Computed values

According to HSE06+TS (on r2SCAN+rVV10's structures), CGT in R3̄ (scheme: MBD-FI, parts: layers) has an exfoliation energy in HSE06+TS of 20.7 meV/Å².